## thermal ALD of TiSi2 on Si-terminated C49-TiSi2(021) (axes a < c < b) from Ti(CH3)2Cp2, then SiHCl3, then H2, doses: 10 Pa for 2 s then 100 Pa for 10 s then 100 Pa for 10 s, with 5 s purges
a mean-field microkinetic model on rev-vdW-DF2 (worse than guessing on published processes) results
remark: this model missed its lab check; the model has no sink for the precursor's carbon, so any that stays limits growth; some by-products' volatility is assumed; etching, with solid SiC favoured; that may be false, as this functional puts deposition too far uphill
net Si growth per cycle (300 °C): -0.36 atoms/nm²
net Ti growth per cycle (300 °C): -0.18 atoms/nm²

## thermal ALD, film: WSi2, starting surface: tetragonal WSi2(112), Si-terminated, pulse sequence: WBr5, SiH2I2, doses: 10 Pa for 2 s then 100 Pa for 10 s, with 5 s purges
a mean-field microkinetic model on rev-vdW-DF2 (worse than guessing on published processes) results
remark: this model missed its lab check; growth from the precursor alone may be false; some by-products' volatility is assumed; saturation is unsure, as dense layers rebuild the surface; no growth of WSi2; that may be false, as this functional puts deposition too far uphill; not yet steady
net Si growth per cycle (200 °C): -0.074 atoms/nm²